When the F-Cl pair (F(O)–Cl(O)) in m-ZrO2 (net charge 0, at the O lattice position having 3 Zr atoms 2.05 to 2.16 Å away) is calculated with DFT-r2SCAN, the atoms-in-molecules (AIM) charge of one zirconium atom 3.7 Å from the defect's center is 2.60 e, the atoms-in-molecules (AIM) charge of one oxygen atom 4.0 Å from the defect's center is -1.36 e, the atoms-in-molecules (AIM) charge of one zirconium atom 4.2 Å from the defect's center is 2.50 e, the atoms-in-molecules (AIM) charge of one zirconium atom 5.0 Å from the defect's center is 2.53 e and the atoms-in-molecules (AIM) charge of one oxygen atom 5.6 Å from the defect's center is -1.34 e.
When Ca on Al's site next to Zr on Al's site in α-Al2O3 (space group R-3c) (charge 0, atom: Zr with 6 O at 2.02 to 2.08 Å, part of the defect) is calculated with DFT-r2SCAN, the QTAIM atomic charge of Zr in the ground state is 2.64 e.
We ran r²SCAN on r²SCAN+rVV10 geometries on a Zr atom (in Cl3Zr; bonded to 3 Cl, and to 3 O of the surface) of the adsorbed product of the step O-H* + ZrCl4 → O-ZrCl3* + HCl on hydroxylated β-Ga2O3(010), with 5.8 terminal OH and 5.8 bridging OH per nm² (coverage 0.73 per nm²) (remark: the product may have lower forms) and found that its Q_Bader of Zr (ground state) is 2.56 e, its Bader charge of Zr with the core hole (hole charge included) is 2.53 e and its adsorbate Bader electron gain in the core-hole state (overstates charge transfer) is 0.46.
We ran DFT-r2SCAN on Zr_i in amorphous InGaZnO4 (in charge state +4, mean value across supercells) (remark: a learned potential made the glass) and found that its Q_Bader(Zr) at the initial minimum of the migration path is 2.69 e, its total spin moment at the initial state (IS) of the hop is 0.0 Bohr magnetons, its nearest-neighbor distance of Zr in the initial state of migration is 1.99 Å and its strain energy of the amorphous host at the initial state of the hop is 7.44 eV.